DFT results

rev-vdW-DF2 run on an adlayer of atomic N on Ru(10-15), 1.35 nm² cell (remark: the surface itself rearranges) finished: average formation energy per adsorbate at a coverage of 14.8 nm⁻², relative to gas-phase N2 = -0.14 eV, average formation energy per adsorbate at a coverage of 18.5 nm⁻², relative to gas-phase N2 = 0.17 eV, average formation energy per adsorbate at a coverage of 19.2 nm⁻², relative to gas-phase N2 = 0.25 eV
r2SCAN+rVV10//rev-vdW-DF2 run on adlayer of atomic Si on Mo/Si-terminated tetragonal MoSi2(110), 1.25 nm² cell (remark: not checked against measurements; at best metastable in rev-vdW-DF2) finished: mean energy of formation per adsorbate from SiH4(g) and H2(g) at 15.2 per nm² = -0.25 eV, mean energy of formation per adsorbate from SiH4(g) and H2(g) at 16.0 per nm² = -0.21 eV, mean energy of formation per adsorbate from SiH4(g) and H2(g) at 16.8 per nm² = -0.12 eV